DFT results

A (110) slab of Zr3AlN (Cmcm) (t_film = 6.4 Å) was studied in PET-OMat-S (machine-learned potential), where its surface energy equals 1.78 J/m². Within MACE-MPA-0 (machine-learned potential), the (10-11) surface of Co7Pt6 (R-3m) (12.1 Å film) is found to have a surface energy of 1.92 J/m². A (001) slab of TlZnCl3 (C2/m) (t_film = 9.7 Å) was studied in HSE, where its surface energy equals 0.04 J/m². Within r²SCAN, a (010) slab of LaVOSe2 (C2/m) (t_film = 7.8 Å) is found to have a surface energy of 0.86 J/m². A (010) slab of TiMo (Pmmn) (t_film = 4.4 Å) was studied in BLYP (remark: doubtful: it includes the strain energy of another functional's geometry), where its surface energy equals 1.90 J/m². The (100) surface of CaCuAl (Pnma) (3.5 Å film) was studied in r²SCAN, where its surface energy equals 1.01 J/m². Within r²SCAN, a (110) slab of Ta4NbMo5 (P4/mmm) (t_film = 9.0 Å) is found to have a surface energy of 2.84 J/m². Within r²SCAN, the (001) surface of InP (P42/mnm) (14.6 Å film) is found to have a surface energy of 0.70 J/m². When InP (F-43m) is measured, the surface energy is 0.86 J/m² ((110) face, fracture surface energy).